First-principles data

We ran PBEsol on Cu2AlGaS4 (space group I-4) (remark: doubtful: it includes the strain energy of another functional's geometry) and found that its CuGaS$_2$–CuAlS$_2$ mixing energy (I-42d endmembers as reference) is 1.947 meV atom⁻¹.